Calculated properties

aluminum nitride (AlN), Be–vacancy complex (BeAl–VN), charge -1, spin 1/2, about Cs symmetry, nucleus: Al with 3 N at 1.90 to 1.91 Å, with the most spin by PBEsol on HSE06 geometries (remark: the isotropic part lacks core polarization) -> isotropic component of the aluminum-27 hyperfine interaction 405 MHz, b(²⁷Al) = (A_∥ − A_iso)/2 21.8 MHz